DFT results

When H interstitial in amorphous In-Ga-Zn-O (In:Ga:Zn = 1:1:2) (total charge -1, r(H–Ga) = 1.66 Å, r(H–Zn) = 1.78 Å, r(H···O) = 2.37 Å to the nearest O) is calculated with r2SCAN meta-GGA (remark: a learned potential made the glass; this method's wavenumbers just missed their lab check), the largest harmonic wavenumber of the hydrogen vibrations is 1578 cm-1 and the net Bader charge of H is -0.46 e.